Calculated properties

surface obtained from bare monoclinic HfO2(-111) by removing 3.1 O per nm² and filling the vacated sites with S, periodic surface cell, 1.31 nm² in area
functional: r²SCAN+rVV10
remark: from a provisional projection
mean S-Hf ICOHP (added S bonded to 3 Hf): -3.86 eV
mean S-Hf bond order ICOBI (added S bonded to 3 Hf): 0.66